Calculated properties

BaAg2Si [R3m] was studied in MACE-MPA-0 (machine-learned potential) (remark: without LO-TO splitting), where its highest optical phonon frequency at Γ equals 182 1/cm.
BeCu3O4 [P-43m] was studied in PBEsol (remark: without LO-TO splitting), where its highest optical phonon frequency at Γ equals 722 1/cm.